DFT results

According to r2SCAN meta-GGA, an In atom (bonded to 5 O; 3.77 Å from the defect) at an O vacancy (charge 0; the missing O was bonded to 1 Ga and 3 Zn; nearest metals Ga at 1.6 Å, Zn at 1.8 Å, Zn at 1.8 Å, Zn at 3.1 Å and Ga at 3.4 Å) in a-InGaZnO$_4$ obtained at a quenching rate of 3 K ps⁻¹ (remark: not checked against measurements; a learned potential made the glass; with the core hole its sign may differ) has an In 1s binding energy shift without final-state effects, relative to the In average in the defect-free film of 0.48 eV and a defect-induced initial-state shift in the In 1s binding energy of the same atom of -0.01 eV.